- SnSSe [C2/m]: PBE+D3(BJ) energy of formation -0.44 eV/atom